Simulation summary

HSE06 ΔSCF gives a Si atom (bonded to 4 C at 1.73 to 1.95 Å; 2.8 Å from the defect's centre; 3.7 Å into the 4H-SiC from the interface at the Si face (0001) of 4H-SiC) at a Si vacancy (charge +2; 5.8 Å into the 4H-SiC from the interface at the Si face (0001) of 4H-SiC) in a stack of SiO₂/4H-SiC (polar faces) (remark: atoms' shifts narrowly missed their lab check; one small model of the interface; atoms move off their sites; the frozen core made Si's shifts 12% too large in test molecules) a Si 2p binding energy minus its average over interior sites of the 4H-SiC without the defect of 0.38 eV.
HSE06 ΔSCF on r2SCAN geometries gives vanadium (V, which isn't a vacancy) on Hf's site in HfSiO4 in I41/amd (charge +1, atom: Si with 4 O at 1.62 to 1.66 Å, 3.5 Å from the defect) (remark: such values missed their lab check; the frozen core may make Si's shifts 10 to 20% too large) a Si 2p BE shift vs. pristine crystal of 0.41 eV.
r2SCAN ΔSCF on HSE06 geometries predicts that a Si atom (bonded to 3 O at 1.60 to 1.80 Å and 1 Hf at 3.02 Å; 1.2 Å from the defect's centre; 0.3 Å into the amorphous HfO2 from the SiO2/HfO2 interface nearest the channel's upper face) at an O vacancy (charge 0; 0.1 Å into the amorphous SiO2 from the SiO2/HfO2 interface nearest the channel's upper face) in a stack of Si(001)/SiO₂/HfO₂ stack (remark: atoms' shifts narrowly missed their lab check; one small model of the interface; a final state kept from drawing electrons into an empty level; the frozen core made Si's shifts 12% too large in test molecules) has a ΔEB(Si 2p) relative to the same atom in the defect-free system of -1.06 eV.
PBEsol ΔSCF on HSE06 geometries predicts that a Si atom (bonded to 3 O at 1.62 to 1.66 Å and 1 Si at 2.44 Å; 1.4 Å from the defect's centre; 5.7 Å into the amorphous SiO2 from the interface) at an O vacancy (charge 0; 5.5 Å into the amorphous SiO2 from the interface) in a stack of SiO2 on GaN(1-100) (remark: atoms' shifts narrowly missed their lab check; one small model of the interface; the frozen core made Si's shifts 12% too large in test molecules) has a ΔEB(Si 2p) relative to the same atom in the defect-free system of -0.47 eV, a contribution of initial-state effects to the silicon 2p XPS shift compared with the same atom without the defect of 0.00 eV and a core-hole screening contribution to the Si 2p shift with respect to the same atom in the absence of the defect of -0.47 eV.
HSE06 ΔSCF gives a Si atom (bonded to 4 N at 1.69 to 1.77 Å; 1.7 Å from the defect's centre; 4.3 Å into the amorphous Si3N4 from the interface at the N face (000-1) of Al0.25Ga0.75N) at an N dangling bond (backed by two Si) (charge 0; spin moment 1 μB; 3.4 Å into the amorphous Si3N4 from the interface at the N face (000-1) of Al0.25Ga0.75N) in a stack of Si₃N₄ on polar Al₀.₂₅Ga₀.₇₅N surfaces (remark: atoms' shifts narrowly missed their lab check; one small model of the interface; the mean of any spin-split line; the frozen core made Si's shifts 12% too large in test molecules) a Si 2p core-level shift with respect to the mean binding energy in the interior of a-Si₃N₄ without the defect of 0.14 eV.
r2SCAN ΔSCF predicts that Cl on C's site next to Sc on Si's site in 4H-SiC in P63mc (4H polytype, charge 0, on the C site with 4 Si at 1.89 Å and the Si site with 4 C at 1.88 to 1.89 Å, atom: Si with 3 C at 1.85 Å and 2 Si at 2.43 to 2.45 Å, 2.7 Å from the defect) (remark: such values missed their lab check; the frozen core may make Si's shifts 10 to 20% too large) has a ΔEB(Si 2p) relative to the same site in the perfect lattice of -1.37 eV, a Si 2p core-level binding energy shift relative to the average over Si sites in the perfect crystal of -1.36 eV, an initial-state Si 2p binding-energy shift with respect to the corresponding site in the pristine crystal of -0.80 eV and a final-state term of the Si 2p CLS (referenced to the equivalent site in the defect-free bulk) of -0.57 eV.
r2SCAN ΔSCF gives the Si_Al-Zn_Al associate in wurtzite aluminium nitride (charge 0, atom: Si with 4 N at 1.73 to 1.79 Å, part of the defect) (remark: such values missed their lab check; the frozen core may make Si's shifts 10 to 20% too large) a Si 2p core-level binding energy shift relative to substitutional Si on the Al site in charge state +1 of -0.64 eV, an initial-state contribution to the Si 2p core-level shift relative to substitutional Si on the Al site in charge state +1 of -0.64 eV and a final-state contribution to the Si 2p core-level shift relative to Si on the Al site in charge state +1 of 0.00 eV.
PBEsol ΔSCF on HSE06 geometries gives a Si atom (bonded to 3 Si at 2.32 to 2.36 Å; 2.1 Å from the defect's centre; 4.6 Å into the Si from the interface) at a Si vacancy (charge -2; 3.4 Å into the Si from the interface) in a stack of model 3 of the SiO₂/Si(001) interface (remark: atoms' shifts narrowly missed their lab check; one small model of the interface; the frozen core made Si's shifts 12% too large in test molecules; not converged with the cell's size) a ΔBE(Si 2p) vs. the interior mean of defect-free Si of -1.13 eV and an initial-state term of the Si 2p XPS chemical shift, measured from the mean peak position within the Si layer of the defect-free model of -0.96 eV.
PBEsol ΔSCF on HSE06 geometries predicts that a Si atom (bonded to 4 O at 1.59 to 1.63 Å; 7.3 Å from the defect's centre; 0.6 Å into the amorphous SiO2 from the interface) at interstitial H (charge +1; 2.1 Å into the amorphous SiO2 from the interface) in a stack of orthorhombic Hf0.5Zr0.5O2(100) on amorphous SiO2 (remark: atoms' shifts narrowly missed their lab check; one small model of the interface; the alloy is an ordered stand-in; the frozen core made Si's shifts 12% too large in test molecules) has a Si 2p core-level shift with respect to the mean binding energy in the interior of a-SiO₂ without the defect of -0.60 eV, a Si 2p core-level shift in the initial-state approximation, relative to the average for atoms inside the amorphous SiO₂ in the absence of the defect of -0.07 eV and a final-state contribution to the Si 2p core-level shift relative to the mean line inside defect-free amorphous SiO₂ of -0.53 eV.
HSE06 ΔSCF gives a Si atom (bonded to 4 Si at 2.37 to 2.40 Å; 6.7 Å from the defect's centre; 1.6 Å into the Si from the Si/SiO2 interface at the channel's upper face) at interstitial H (charge -1; 2.7 Å into the amorphous SiO2 from the SiO2/ZrO2 interface nearest the channel's upper face) in a stack of Si(001)/SiO₂/ZrO₂ stack (remark: atoms' shifts narrowly missed their lab check; one small model of the interface; the frozen core made Si's shifts 12% too large in test molecules) a ΔBE(Si 2p) vs. the interior mean of defect-free Si of -0.09 eV.
PBEsol ΔSCF on HSE06 geometries gives a Si atom (bonded to 3 O at 1.62 to 1.64 Å and 1 Si at 2.41 Å; 1.3 Å from the defect's centre; 2.6 Å into the amorphous SiO2 from the interface) at an O vacancy (charge 0; 3.4 Å into the amorphous SiO2 from the interface) in a stack of SiO₂ on the (110) surface of Si₀.₇₅Ge₀.₂₅ constrained in plane to the silicon lattice (remark: atoms' shifts narrowly missed their lab check; one small model of the interface; the frozen core made Si's shifts 12% too large in test molecules; includes this model's interface dipole) a Si 2p CLS vs. the mean BE in the defect-free Si₀.₇₅Ge₀.₂₅ interior of 2.83 eV, a Si 2p binding energy shift due to initial-state effects, relative to the line averaged over the Si₀.₇₅Ge₀.₂₅ interior before the defect is introduced of 1.18 eV and a final-state contribution to the Si 2p binding-energy shift relative to the mean line inside defect-free Si₀.₇₅Ge₀.₂₅ of 1.65 eV.
PBEsol ΔSCF on HSE06 geometries predicts that a Si atom (bonded to 1 O at 1.70 Å and 2 Si at 2.41 to 2.43 Å; 3.9 Å from the defect's centre; 0.3 Å into the Si from the interface) at an O vacancy with added H (charge +1; 1.7 Å into the amorphous HfO2 from the interface) in a stack of Si(001)–HfO₂ interface (remark: atoms' shifts narrowly missed their lab check; one small model of the interface; atoms move off their sites; the passivant doesn't stay bonded at the defect; the frozen core made Si's shifts 12% too large in test molecules) has a ΔBE(Si 2p) vs. the interior mean of defect-free Si of 1.11 eV, an initial-state term of the Si 2p XPS chemical shift, measured from the mean peak position within the Si layer of the defect-free model of 1.02 eV and a final-state component of the Si 2p CLS (vs. defect-free Si interior average) of 0.09 eV.